Computed values

monoclinic Cs₂CuTaSe₄ [P2/c] / r2SCAN+rVV10 / net magnetization: 0.00 Bohr magnetons per atom
orthorhombic ordered Ga₀.₅Al₀.₅N [Pna2₁] / r2SCAN+rVV10 / net magnetization: 0.00 Bohr magnetons per atom
Mg3HgO2F4 [Ibca] / hybrid DFT (HSE06) / net magnetization: 0.00 Bohr magnetons per atom
orthorhombic RaLu₂Se₄ [Pnma] / DFT (r2SCAN) / net magnetization: 0.00 Bohr magnetons per atom